Simulation summary

A Ga atom (bonded to 4 O; 3.98 Å from the defect) at interstitial H (charge -1; as a hydroxyl; nearest metals Ga at 2.3 Å, Ga at 2.5 Å, Ga at 2.6 Å, Zn at 2.7 Å and Ga at 2.9 Å) in amorphous GaZnO_x (Ga/Zn = 5/1) was studied in LAK on r2SCAN geometries (remark: such values missed their lab check; a learned potential made the glass; metals trap two of the electrons; the sign means little, as η is near 1), where its gallium-71 quadrupolar coupling C_Q equals 14.0 MHz. solid C7H21B3ClN5 (SMILES CN(C)B1N(C)B(Cl)N(C)B(N(C)C)N1C) (molecular crystal, space group P21/c, 4 formula units per primitive cell) was studied in r2SCAN-D4//rev-vdW-DF2 (remark: the same calculation in rev-vdW-DF2 missed its lab check on differences between like compounds), where its static sublimation energy without vibrational contributions equals 104.1 kJ mol⁻¹, its enthalpy of sublimation at 298 K, estimated as the static sublimation energy minus 2RT equals 99.1 kJ mol⁻¹ and its D4 dispersion contribution to the static sublimation energy equals 66.5 kJ mol⁻¹. anatase TiO$_2$:Dy,Ta (1 Dy and 1 Ta at Ti sites, 16-formula-unit cell) (lowest arrangement found, stress-free, space group P1, the ideal anatase cell's axes a ≤ b) was studied in r2SCAN+rVV10 (remark: this method missed its lab check; the cell is polar, so this may be a frozen ferroelectric's response), where its soft-mode frequency along the a axis equals 246 1/cm, its soft phonon frequency for polarization along b equals 236 1/cm, its ω$_{soft}$ (E ∥ c) equals 315 1/cm, its relative weight of the soft mode in the phonon part of the permittivity (E ∥ a) equals 0.43, its soft-mode share of the b-axis lattice permittivity equals 0.44 and its fractional soft-mode contribution to ε$_{ion}$ along c equals 0.18. Within HSE06 ΔSCF on r2SCAN+rVV10 geometries, an S atom (bonded to H and C, and to Zr of the surface; donating an H bond to O) of intact adsorbed MeSH on hydroxylated m-ZrO$_2$(-111) at a bridging OH coverage of 4.5 nm⁻² (coverage 0.75 per nm²) (remark: its lab check passed, but had no case like this; at best metastable, as a reacted form is lower) is found to have a binding energy E$_b$ of the sulfur 2p3/2 level with respect to the vacuum level of the surface without adsorbates (calibrated to one measured line) of 168.60 eV. Within HSE06 (relaxed in HSE06) + transition-state theory with r2SCAN prefactors, interstitial hydrogen in amorphous indium tin oxide (In:Sn = 5:1) (mean over samples) (remark: a learned potential made the glass; the activation energy is too high, to judge by measurements on In-Ga-Zn oxides) is found to have a lg(D / cm² s⁻¹) at 100 °C for q = +1 of -19.2, a lg(D / cm² s⁻¹) at 200 °C for q = +1 of -15.5, a lg(D / cm² s⁻¹) at 300 °C for q = +1 of -13.0 and a lg(D / cm² s⁻¹) at 400 °C for q = +1 of -11.4. An ordered monolayer of the thiol C6H6S (R-SH → RS* + H*, R = phenyl, H* on a surface anion) on bare rutile SnO2(110) was studied in rev-vdW-DF2 (remark: this kind of calculation missed its lab check; sensitive to the slab's thickness), where its molecular areal density of lowest energy per molecule (candidates 2.33, 3.11 and 4.66) equals 2.33 molecules/nm². Within RPBE//rev-vdW-DF2, the reaction (CH3)3CNH2* → CH3C(CH2)(CH3)NH2* + H* on Mo(110) precovered with 1.1 PhMe per nm² (1.75 nm² cell) (remark: the clean surface's cell may differ in width) is found to have an E$_{TS}$(covered) − E$_{TS}$(clean), both relative to the gas phase of 0.29 eV. Within r2SCAN+rVV10//rev-vdW-DF2, the reaction CH3* → CH2* + H* on Ru/Si-terminated CsCl-type RuSi(110) precovered with 8.2 CH3 per nm² (0.97 nm² cell) (remark: the same calculation in rev-vdW-DF2 missed its lab check on clean surfaces' barriers; the surface itself rearranges; the layer rearranges into a higher form than its reference, and a lower one may exist) is found to have an activation barrier relative to the adsorbed reactant of 0.32 eV, a reverse reaction barrier with respect to separately adsorbed products of 0.33 eV and an E$_{TS}$(covered) − E$_{TS}$(clean), both relative to the gas phase of 0.49 eV. gaseous CF3CH2OH (name: 2,2,2-trifluoroethanol) was studied in G0W0@ωB97X-D3(BJ)//ωB97X-D3(BJ), where its binding energy of occupied level 7, counted from the highest, with levels of like energy grouped equals 16.5 eV, its binding energy of occupied level 8, counted from the highest, with levels of like energy grouped equals 17.0 eV, its binding energy of occupied level 9, counted from the highest, with levels of like energy grouped equals 17.2 eV, its binding energy of occupied level 10, counted from the highest, with levels of like energy grouped equals 18.1 eV and its binding energy of occupied level 11, counted from the highest, with levels of like energy grouped equals 19.9 eV. Within HSE06, an O vacancy near the a-Al$_2$O$_3$/ZnO(11-20) interface (0.6 Å into the ZnO from interface 2, at a site bonded to 1 Al + 3 Zn) (remark: one site in one model) is found to have a net spin polarization N↑ − N↓ in charge state +1 of 1 μ_B, a closest Zn–Zn distance across the vacancy at charge +1 of 2.90 Å and a largest Hirshfeld-projected spin on any one atom, an Zn atom, charge state +1 of 0.24 μ_B. A surface Ta atom (bonded to 5 N, and to N of the adsorbate; level with the adsorbate-free surface's top heavy atom) beside adsorbed atomic N on distorted cubic TaN(100) without adsorbates (coverage 0.65 per nm²) was studied in PBEsol ΔSCF on r2SCAN+rVV10 geometries (remark: its lab check passed, but had no case like this; the thin slab distorts; the surface is metastable, as it has a lower form; the slab is probably too thin, so it may be 0.4 eV off; its calibration, in a metal, may not carry over; a bond of the surface opens), where its Ta 4f7/2 core-level binding energy relative to E$_F$ (calibrated against one experimental peak) equals 22.82 eV. Within harmonic transition-state theory on RPBE//rev-vdW-DF2, the reaction Co(iPr-dad)2* → Co(iPr-dad)* + iPr-dad* on Si-terminated CoSi2(111) precovered with 2.0 N(CH3)2 per nm² (1.49 nm² cell, iPr-dad: 1,4-diisopropyl-1,4-diazabutadiene) (remark: the barrier may be too high, as the path starts above the reactants' lowest state; DFT didn't follow the whole path; may be too fast, as any rise to the separated fragments isn't counted; the reactant is unbound in this method, so this means little) is found to have a log10 of the rate constant of the forward reaction in s⁻¹ at 200 °C of -28.7, a log10 of the rate constant of the forward reaction in s⁻¹ at 300 °C of -22.1 and a log10 of the rate constant of the forward reaction in s⁻¹ at 400 °C of -17.4. Within PBEsol on r2SCAN geometries, an extra W atom in amorphous LaAlO3 (charge +4, Fermi level at mid-gap, mean over cells' lowest sites) (remark: not checked against measurements; a learned potential made the glass) is found to have a heat of solution relative to bulk W of 1.57 eV and an insertion energy relative to an isolated W atom of -7.58 eV. Within r2SCAN+rVV10, the band of the Si-O stretch of OH bonded to Si (mixed with the motion of the slab's own bonds; bend of OH bonded to Si; the higher in wavenumber of 2 such; 2 modes per cell) at the reacting site after the step O-H* + SiMe3(NEt2) → O-SiMe2(NEt2)* + CH4 on α-cristobalite SiO2(101) with 4.9 single silanols per nm² (1.6 nm² cell) (remark: such values missed their lab check in r2SCAN+rVV10; the product may have lower forms) is found to have an intensity-weighted ⟨ν̃_harm⟩ of 968 1/cm and a vibrational wavenumber in the harmonic approximation with hydrogen exchanged for deuterium of 952 1/cm. Within ωB97X-D3(BJ), the metathesis reaction PtH(CH$_3$)(CO)$_2$ + SiH$_4$ → PtH$_2$(CO)$_2$ + SiH$_3$CH$_3$ in the gas phase is found to have a TS entropy at 298 K and 1 bar relative to separated reactants (singlet pathway, step 1 of 2) of -146.7 J/(mol K) and a ZPE correction to the TS enthalpy relative to the isolated reactants (singlet surface, step 1 of 2) of 4.9 kJ mol⁻¹. A Ga atom (bonded to 4 O; 3.33 Å from the defect) at an O vacancy holding two H (charge 0; as two H on metals; the missing O was bonded to 3 Ga; nearest metals Ga at 1.8 Å, Ga at 2.1 Å, Ga at 2.2 Å, Zn at 3.4 Å and Ga at 3.5 Å) in amorphous GaZnO_x (Ga/Zn = 2/1) was studied in HSE06 on r2SCAN geometries (remark: such values missed their lab check; a learned potential made the glass), where its gallium-71 quadrupolar coupling C_Q equals 18.2 MHz. Within HSE06, the complex formed by a substitutional Au impurity and a substitutional Sb impurity in diamond cubic elemental silicon (Fd-3m, #227) (charge +1, spin 1/2, about Cs symmetry) (remark: the ground state is unsure) is found to have a total net spin on gold atoms of 0.17 electrons, a total net spin on antimony atoms of 0.01 electrons and a total net spin on silicon atoms of 0.81 electrons. Within HSE06, In on Si's site with added H near the interface of pseudomorphic Si0.75Ge0.25 on Si(001) (3.4 Å into the Si from interface 1) (remark: one site in one model; a metastable level; the passivant doesn't stay bonded at the defect; this method missed its lab check) is found to have a -1/-2 trap level above the Si$_{0.75}$Ge$_{0.25}$ valence band edge of 0.54 eV. a lone O$_2$ molecule on free-standing 2D h-BN with a tetravacancy of one N and its three neighbours, the pore rim of 6 atoms each carrying one H was studied in r2SCAN+rVV10 (remark: r2SCAN+rVV10 missed its lab check on the few such cases measured), where its energy of the penetration transition state with respect to the free gas equals 0.83 eV, its physical adsorption energy (negative = energetically favorable) equals -0.159 eV and its permeation barrier height E(TS) − E(physisorbed) equals 0.99 eV. the [WOF(OH)$_4$]²⁻ dianion in the aqueous phase (octahedral, doublet) was studied in ωB97M-V/SMD//B3LYP-D4 with no outer waters, where its W partial atomic charge (IAO) equals 1.91 e, its IAO charge on the F ligand equals -0.73 e, its mean IAO partial charge on the OH ligands equals -0.59 e, its oxo oxygen partial charge from intrinsic atomic orbital analysis equals -0.82 e, its partial charge on the most positive H atom from intrinsic atomic orbital analysis equals 0.377 e and its W atomic spin density equals 0.94. a metal-ferroelectric-metal stack of (111)-oriented Pca2_1 Hf$_{0.5}$Zr$_{0.5}$O$_2$ and Pt(111) electrodes at zero bias (6 cation planes thick, ordered alloy, fcc Pt strained to fit the film, abrupt single-domain model, polarization counted from cubic fluorite, with 1/2 O added for each outermost cation at its top interface, polarized toward the top interface) was studied in PBEsol on r2SCAN+rVV10 geometries (remark: not checked against measurements; an electrode reconstructed; the film became distorted at an interface; an electrode reconstructed in the reference capacitor), where its change in electron barrier height at the top interface relative to the stoichiometric interface equals 1.06 eV. an anti-aligned MgCl$_2$-on-HfS$_2$ bilayer under in-plane interlayer translation from the AbC AcB to the AbC BaC registry (sites lettered from the bottom, anions in capitals, strained to a common lattice) was studied in LDA (remark: not checked against measurements), where its unit-cell parameter equals 3.563 Å, its change in the vacuum-to-vacuum electric potential difference, top minus bottom equals -35.9 mV, its half the magnitude of the change in 2D out-of-plane polarization on switching equals 0.159 pC/m, its interlayer sliding energy barrier E$_b$ from AbC AcB stacking order equals 15.53 meV per unit cell, its sliding barrier per unit area out of AbC AcB stacking equals 1.413 meV/Å² and its interlayer sliding energy barrier E$_b$ from AbC BaC stacking order equals 5.13 meV per unit cell. SiH$_4$* → SiH$_3$* + H* on the Si-terminated Mo$_3$Si(110) surface with 3.0 CO/nm² preadsorbed (1.35 nm² cell) was studied in RPBE//rev-vdW-DF2, where its activation barrier relative to the adsorbed reactant equals 0.24 eV, its reverse reaction barrier with respect to separately adsorbed products equals 0.05 eV, its apparent activation barrier, referenced to the gas-phase reactant equals -0.58 eV and its E$_{TS}$(covered) − E$_{TS}$(clean), both relative to the gas phase equals 0.06 eV. the reaction SiH(CH3)3* → Si(CH3)3* + H* on Ru(0001) precovered with 3.1 Me-amd per nm² (1.59 nm² cell, Me-amd: N,N'-dimethylacetamidinate) was studied in r2SCAN+rVV10//rev-vdW-DF2 (remark: the same calculation in rev-vdW-DF2 missed its lab check on clean surfaces' barriers; the barrier may be too high, as the path starts above the reactants' lowest state; the clean surface's cell may differ in width; the clean surface's value is doubtful), where its E$_{TS}$(covered) − E$_{TS}$(clean), both relative to the gas phase equals 0.89 eV.